Calculated properties

Mo3Al (Pm-3n), Al_Mo; PBEsol + defect scattering theory (remark: not checked against measurements); residual resistivity per atomic percent in the dilute limit: 34.4 μΩ cm per at.%
antiferrodistortive SrTiO3, H_i–V_Sr complex, charge 0, spin 1/2, about C1 symmetry, nucleus: O with 2 Ti at 1.88 to 1.98 Å and 3 Sr at 2.70 to 2.78 Å, 2.76 Å from the atom with the most spin; HSE06 hybrid DFT (remark: this charge is never the stable one; some of the distortion may be the host's own); smallest-magnitude principal value of the ¹⁷O hyperfine tensor: 0.08 MHz; intermediate-magnitude principal value of the ¹⁷O hyperfine tensor: 0.24 MHz; ¹⁷O A-tensor eigenvalue of largest magnitude: -20.3 MHz; core contribution to the ¹⁷O Fermi contact term: 5.80 MHz
TiN (100), bare, reaction InCp → In* + C5H5* (InCp = (cyclopentadienyl)indium), 1.16 nm² periodic slab model; RPBE//r2SCAN+rVV10 (remark: not checked against measurements); energy change of reaction from isolated reactants to adsorbed products: 0.52 eV
gaseous OiPr, name: isopropoxyl radical; ωB97M-V//ωB97X-D3(BJ); O 2p character of the excess-electron orbital in the relaxed anion: 79 %; H 1s character of the excess-electron orbital in the relaxed anion: 13 %; excess-electron orbital RMS radius (optimised anion): 1.4 Å
bixbyite In2O3, N_O–C_O complex, net charge +3 e; r2SCAN meta-GGA (remark: such values missed their lab check, which had only other elements); In 3d EB(defective) − EB(pristine) in the initial-state picture for an atom 4.2 Å from the defect centre: 1.22 eV
a free-standing (101) film of 8 cation layers cut from polar orthorhombic (Pca21) HfO2, polar axis c, 1×2 cell, with 1 × (OH⁻ added on the positive face and H⁺ added on the negative face) per 73 Å² cell; LDA on r2SCAN+rVV10 geometries (remark: not checked against measurements); E(parent bulk) − E(monoclinic P21/c bulk): 48.6 meV per cation
Ge–Si bond scission in aqueous GeH2(SiH3)-SiH3, a molecular model of SiGe, by H2O with the aid of HF, 1 M etchant, +3 explicit H2O, direct reaction, no adduct formed; LC-ωPBE-D3(BJ)/SMD//B3LYP-D4 (remark: this method missed its lab check; ωB97M-V's barriers for Ge and SiGe are far above those from measured etch rates); maximum Gibbs energy rise from the reactants or any minimum to a later transition state at 25 °C: 190.6 kJ/mol; log10 of the Eyring rate constant per bond (s⁻¹) at 25 °C and 1 M etchant: -20.6
the gas-phase dissociative ionization e⁻ + Sc(MeCp) → Sc + MeCp⁺ + 2 e⁻; PBE0-D3(BJ)//ωB97X-D3(BJ) (remark: not checked against measurements; a ground state's spin is unsure); Eth (thermochemical, 0 K): 11.57 eV